1. MnAlB (Cmcm, no. 63): DFT-r2SCAN mass per unit volume 4.89 g cm⁻³, formation energy with respect to competing phases 32 meV/atom, energy of cohesion 4.64 eV atom⁻¹, DOS at E_F 0.26 per eV per atom
2. fluorite-type lanthanum dihydride (Fm-3m, no. 225): DFT-r2SCAN mass per unit volume 5.15 g cm⁻³, formation energy with respect to competing phases -17 meV/atom, energy of cohesion 3.61 eV atom⁻¹, DOS at E_F 0.30 per eV per atom [experiment: density 5.14 g/cm³ (fcc)]